Simulation summary

CCSD(T)//ωB97X-D3(BJ) run on the gas-phase dissociative ionization e⁻ + HCOOMe → CH2OCHO⁺ + H + 2 e⁻, parent molecule: methyl formate finished: minimum energy thermochemically required for the reaction at 0 K = 11.98 eV
r2SCAN run on a-InGaZnO (In:Ga:Zn = 1:1:4), In atom (bonded to 6 O; 3.59 Å from the defect) at an O vacancy holding one H (charge -1; as H on metal; the missing O was bonded to 1 Ga and 2 Zn; nearest metals Zn at 1.6 Å, Zn at 1.7 Å, Zn at 2.1 Å, Zn at 2.2 Å and Zn at 3.3 Å) (remark: such values missed their lab check, which had only other elements; a learned potential made the glass; it may ionize in a larger cell; metals trap two of the electrons, and in HSE06 such forms are almost never as stable as charge +1; includes a lasting rearrangement of the glass) finished: ¹¹⁵In quadrupolar coupling constant C_Q = 209 MHz, η_Q = 0.56